a-Al$_{2}$O$_{3}$/ML-WSe$_{2}$, O atom (bonded to 2 Al at 1.74 to 1.84 Å with an angle of 106°; 0.0 Å from the defect's centre; 1.4 Å into the amorphous Al2O3 from the interface) at an O dangling bond (backed by one Al) (charge -1; 1.4 Å into the amorphous Al2O3 from the interface) in a stack by HSE06 ΔSCF on HSE06+D3(BJ) geometries (remark: atoms' shifts narrowly missed their lab check; one small model of the interface; includes a wider rearrangement of the stack; a bond of the stack has broken) → ΔE$_{B}$(O 1s) relative to the same atom in the defect-free system -2.02 eV